Calculated properties

compound  space group  functional  ΔHf [eV atom⁻¹]  expt.
triclinic Li3Mg5Ti14Si2O32  P1  r2SCAN+U  -3.05  -
rock-salt VC  Fm-3m  PBEsol  -0.52  formation enthalpy = -102.6 kJ/mol (298 K)
monoclinic Y11MnGa20O48 (yttrium manganese gallium oxide)  C2  r2SCANh  -2.77  -
tetragonal LaSbTe  P4/nmm  r2SCAN+D4  -1.49  -
triclinic Ba7Cu8AuSi16O48  P1  HSE06  -2.48  -
tetragonal Cu4Te2SeS  I-42m  r2SCAN+rVV10  -0.15  -
tetragonal Ba5Sr2O5(O2)2  I4/mmm  HSEsol  -2.43  -
orthorhombic ordered Ga0.2Al0.8N  Cmc21  r²SCAN  -1.44  -
Sr7LuMn8Se8O48  P1  r2SCAN+U  -1.84  -
BaAg2Au3  P6/mmm  LDA  -0.36  -
hexagonal K2Ir3Sb3 (potassium iridium antimonide)  P63/mcm  r2SCAN+rVV10  -0.05  -
rhombohedral CeTh7O16 (cerium thorium oxide)  R-3m  r²SCAN  -4.13  -
tetragonal KAl(CN2)2  P-4n2  r²SCAN  -0.59  -
hexagonal InRe3N6 (indium rhenium nitride)  P63/mcm  r²SCAN  -0.15  -
monoclinic PbCu2O2 (lead copper oxide)  C2/c  r²SCAN  -0.79  -
Ti2Cr2AlC3  P63/mmc  r²SCAN  -0.57  -
hexagonal Ba2InAlO5 (barium indium aluminum oxide)  P-6m2  HSE06  -2.58  -
cubic Ti9Pt7N2 (titanium platinum nitride)  Pm-3m  r²SCAN  -1.11  -
orthorhombic ScFeSi (scandium iron silicide)  Pnma  r²SCAN  -0.61  -
tetragonal RaNiC2 (radium nickel carbide)  P4122  r2SCAN+rVV10  0.01  -
triclinic CuAl3O6 (copper aluminum oxide)  P-1  r²SCAN  -2.60  -
hexagonal TaNbSi (tantalum niobium silicide)  P-62m  r²SCAN  -0.52  -
orthorhombic AgB3O5  P212121  HSE06  -2.12  -
Co18Au20Ge3  P-3  r²SCAN  0.07  -